Formula & Space group & System & Method & Remark & ²⁷Al Fermi contact coupling A_iso [MHz] & ²⁷Al dipolar hyperfine coupling b (A∥ = a_iso + 2b) [MHz] \\
\hline
alpha-Al2O3 & R-3c & Tc on Al's site, charge +1, spin 3/2, about C3 symmetry, nucleus: Al with 6 O at 1.84 to 1.99 Å, 3.56 Å from the atom with the most spin, mean of 3 alike & HSE & the isotropic part lacks core polarization & 3.36 & 0.70 \\
wurtzite AlN & #186 & complex formed by gallium replacing aluminum and hafnium replacing aluminum, charge 0, spin 1/2, about C1 symmetry, nucleus: Al with 4 N at 1.87 to 1.90 Å, 5.33 Å from the atom with the most spin & DD-PBE0 on HSE06 geometries & the isotropic part lacks core polarization & 25.5 & 1.24 \\